We ran a mean-field microkinetic model on optB88-vdW//rev-vdW-DF2 (worse than guessing on published processes) on iridium thermal ALD on the Ir(111) surface by alternating Ir(CH2CHCH2)3 and H2O2 pulses (doses: 10 Pa for 2 s then 100 Pa for 10 s, with 5 s purges) (remark: this model missed its lab check; the precursor already loosens a ligand as it lands; the model has no sink for the precursor's carbon, so any that stays limits growth; unlimited, CVD-like growth from an endless supply of gas, with solid C favoured; the outcome rests on a by-product's vapour pressure, which is very unsure) and found that its net growth per cycle (GPC) of Ir at 400 °C is 0.39 atoms/nm².